First-principles data

ZrNb3Ti2Ge4 (space group Amm2)
functional: MS1
density of states within about 0.4 eV of the Fermi level: 0.423 states/eV per atom

NiPtO3 (space group R-3), (11-20) face, film thickness 10.3 Å
functional: HSE
remark: not the ground state; doubtful
electron affinity: 6.05 eV

Ga4Al4P7As (space group P1), neutral vacant Ga site (site 3 of 4), 32-atom supercell, referenced to the pure elements
functional: SevenNet-0 (machine-learned potential)
defect formation energy: 2.96 eV

TiTaMo2 (space group P4/mmm), Sc substituting for Ta, 1 out of 8
functional: r2SCAN+SOC
density of states within about 0.4 eV of the Fermi level: 1.236 states/eV per atom

W2Cr2CN3 (space group P-6m2), Mo substituting for W, Mo doping level: 25%
functional: LDA (VWN)
density of states within about 0.4 eV of the Fermi level: 0.572 states/eV per atom

BeY3CrS7 (space group P63), Br substituting for S (site 2 of 3), 1 out of 14
functional: HSE
remark: not the ground state
calculated gap between filled and empty levels: 1.689 eV
net spin moment of the cell: 7 μB
largest spin moment on one atom: 3.499 μB

Ta2NbAg6 (space group R-3m)
functional: r2SCAN+D3(BJ)+SOC
calculated band gap: 0.00 eV

La2Ir2Cu (space group Immm)
functional: HSE
density of states within about 0.2 eV of the Fermi level: 0.437 states/eV per atom

HfSeTe, neutral vacant Hf site (next to 3 Se and 3 Te) in a sheet, 27-atom simulation cell
functional: TASK
remark: doubtful
work function: 5.58 eV

LiCuIn4AsPS4 (space group Pmn21)
functional: PET-OMat-S (machine-learned potential)
energy of formation: -0.54 eV per atom

GaSe, S substituting for Se (site 1 of 3) in a sheet, 1 in 18
functional: r²SCAN
electron affinity: 3.47 eV

RhPt (space group P4/nmm), (001) face, film thickness 7.7 Å
functional: OFR2
remark: doubtful: it includes the strain energy of another functional's geometry
surface energy: 1.86 J/m²

SrAu3In3 (space group Pmmn)
functional: r²SCAN
remark: doubtful
density of states within about 0.4 eV of the Fermi level: 0.365 states/eV per atom

Mn5Si3-type Y5Si3, Na substituting for Si, Na doping level: 16.7%
functional: optB88-vdW
density of states within about 0.4 eV of the Fermi level: 0.852 states/eV per atom

β-FeSi2
functional: HSE12
calculated widest gap near the Fermi level: 2.039 eV
calculated gap between filled and empty levels: 2.039 eV
observed: band gap 0.85 eV (β, direct, approximate)

Au5Ag4Al (space group P4/mmm), (110) surface, 6.2 Å film
functional: r²SCAN
mean distance to the nearest neighbour: 2.786 Å
distance between the film's outermost nuclei: 4.588 Å
shortest distance between two atoms: 2.602 Å